At the TASK level, interstitial C near the SiO$_2$ interfaces with the +c and −c polar faces of 4H-SiC (interface model 3) (4.9 Å into the amorphous SiO2 from interface 1, the Si face, (0001), of 4H-SiC against SiO2, bonded to 1 O + 1 Si at charge +2, bonded to 1 O + 2 Si at charge -1) (remark: one site in one model; includes a wider rearrangement of the stack; the defect moves or rebonds away from this site; not converged with the cell's size; its depth differs with its charge; the same calculation in HSE06 missed its lab check) shows a position of the +2/0 charge transition level relative to the valence-band maximum of 4H-SiC of 0.14 eV. According to HISS, a near-interface oxygen interstitial in Al$_2$O$_3$/4H-SiC(0001) (0.5 Å into the amorphous Al2O3 from interface 2, the C face, (000-1), of 4H-SiC against Al2O3, bonded to 3 Al at charge 0, bonded to 4 Al at charge -2) (remark: one site in one model; includes a wider rearrangement of the stack; the defect moves or rebonds away from this site; not converged with the cell's size; its depth differs with its charge; the same calculation in HSE06 missed its lab check) has a position of the 0/-2 charge transition level relative to the valence-band maximum of 4H-SiC of 1.62 eV.